First-principles data

Compound; Symmetry; Case; Functional; Remark; Enthalpy of formation [eV atom⁻¹]
K3Ag3As2; R-3m; -; PBEsol+D3; -; -0.29
Ti2NbMo5; I4/mmm; -; r²SCAN; -; -0.09
Ti2Al; Pnma; -; GGA-PBEsol; -; -0.31
AsSeCl; C2/m; nanosheet, 1 layer; r²SCAN; doubtful: it includes the strain energy of another functional's geometry; -0.38
PtZrSe4; C2/m; nanosheet, 1 layer; rVV10; -; -0.70
Ir4Sb4TeS3; R3; -; HSE; -; -0.62
Cu2HgSiS2Se2; Fmm2; -; PET-OMAD-S (machine-learned potential); -; -0.36
Sn6CuCo; R-3; -; r²SCAN; -; 0.19
SnPdNi3Ag; R3m; -; GAM; -; -0.06
ZnCd4S4Se; R3m; -; DFT-LDA; doubtful: it includes the strain energy of another functional's geometry; -0.66
Cu4Si2SeS5; Cm; -; r²SCAN; -; -0.53
HgMgO2; C2/c; -; MACE-MPA-0 (machine-learned potential); -; -1.58
Zr5TiPt4Ni2; Pm; -; MACE-MPA-0 (machine-learned potential); -; -0.83
CuBaO4; P-1; -; GAM; doubtful: it includes the strain energy of another functional's geometry; -0.87
Rh5Ru4; I4/mmm; -; optB88-vdW; doubtful: it includes the strain energy of another functional's geometry; 0.03
BaPd2InAl; P4/nmm; -; r²SCAN; -; -0.71